Calculations on a CsCl-type NdZn (110)/trigonal Ge2Sb2Te5 (0001) stack with r2SCAN+rVV10 with HSE06 band edges (remark: this method failed a lab check: a barrier's change between two metals on one substrate; 4f levels left out) yield an n-type Schottky barrier height of 0.0755 eV and a p-type Schottky barrier height of 0.257 eV.

Calculations on 1L-GaSe contacted by W (111) with r2SCAN+rVV10 with HSE06 band edges (remark: the sheet didn't stay whole; this method failed a lab check: a barrier's change between two contacts, against spectra) yield an n-type Schottky barrier height of 1.62 eV and a p-type Schottky barrier height of 1.37 eV.

With r2SCAN with HSE06 band edges, we obtain for ZrN on top of AlSb (110) (remark: this method failed a lab check: a barrier's change between two contacts on one III–V crystal; this method failed a lab check: a barrier's change between two nitrides or other such compounds on Si or Ge) an n-type Schottky barrier height of 0.767 eV and a p-type Schottky barrier height of 0.804 eV.

With r2SCAN with hybrid band edges, we obtain for a-Y0.6B0.4O1.5/GaN (remark: a learned potential made the glass; this method failed a lab check: barrier for electrons) a conduction-edge offset (barrier for electrons) of 2.20 eV.

Calculations on a tetragonal FePt (100)/cubic YNiBi (110) stack with r2SCAN+rVV10 with HSE06 band edges (remark: this method failed a lab check: a barrier's change between two metals on one substrate) yield an n-type Schottky barrier height of 0.261 eV and a p-type Schottky barrier height of -0.0416 eV.

With r2SCAN+rVV10 with HSE06 band edges, we obtain for a hexagonal PdTe (10-10)/cubic CsH (100) stack (remark: this method failed a lab check: a barrier's change between two metals on one substrate) an n-type Schottky barrier height of 2.83 eV and a p-type Schottky barrier height of 0.393 eV.

With r2SCAN+rVV10 with HSE06 band edges, we obtain for monolayer GaSe on Co(0001) (remark: this method failed a lab check: a barrier's change between two contacts, against spectra) an n-type Schottky barrier height of 0.713 eV and a p-type Schottky barrier height of 2.28 eV.

Calculations on monolayer SnO on 1T-TaS2 with r2SCAN+rVV10 with HSE06 band edges (remark: this method failed a lab check: a barrier's change between two contacts, against spectra) yield an n-type Schottky barrier height of 2.71 eV and a p-type Schottky barrier height of 1.28 eV.

With r2SCAN+rVV10 with HSE06 band edges, we obtain for Pnma PtSi(101) on I41/amd HfSiO4(101) (remark: this method failed a lab check: a barrier's change between two metals on one substrate) an n-type Schottky barrier height of 4.33 eV and a p-type Schottky barrier height of 2.96 eV.

With r2SCAN+rVV10 with HSE06 band edges, we obtain for a kagome CoSn (0001)/rhombohedral Al2O3 (01-12) stack (remark: this method failed a lab check: a barrier's change between two metals on one substrate) an n-type Schottky barrier height of 3.93 eV and a p-type Schottky barrier height of 4.27 eV.

Calculations on Y on top of InGaAs2 (001) with r2SCAN with HSE06 band edges (remark: this method failed a lab check: a barrier's change between two contacts on one III–V crystal; this method failed a lab check: a barrier's change between two nitrides or other such compounds on Si or Ge) yield an n-type Schottky barrier height of -0.351 eV and a p-type Schottky barrier height of 0.870 eV.

Calculations on Ag(111) on LaAlO3(11−20) (rhombohedral perovskite structure) with r2SCAN+rVV10 with HSE06 band edges yield an n-type Schottky barrier height of 1.59 eV.

Calculations on an orthorhombic ScSi (010)/tetragonal ZnSnAs2 (110) stack with r2SCAN+rVV10 with HSE06 band edges (remark: this method failed a lab check: a barrier's change between two metals on one substrate) yield an n-type Schottky barrier height of 0.159 eV and a p-type Schottky barrier height of 0.484 eV.

With r2SCAN with hybrid band edges, we obtain for a-SiO0.8N0.8/GaN (remark: a learned potential made the glass; this method failed a lab check: barrier for electrons) a conduction-edge offset (barrier for electrons) of 3.21 eV.

With r2SCAN with HSE06 band edges, we obtain for Rh on top of BP (001) (remark: this method failed a lab check: a barrier's change between two contacts on one III–V crystal; this method failed a lab check: a barrier's change between two nitrides or other such compounds on Si or Ge) an n-type Schottky barrier height of 1.36 eV and a p-type Schottky barrier height of 0.586 eV.

Calculations on a cubic LaMg2 (111)/monoclinic MgV2O6 (201) stack with r2SCAN+rVV10 with HSE06 band edges (remark: this method failed a lab check: a barrier's change between two metals on one substrate) yield an n-type Schottky barrier height of 0.411 eV and a p-type Schottky barrier height of 3.57 eV.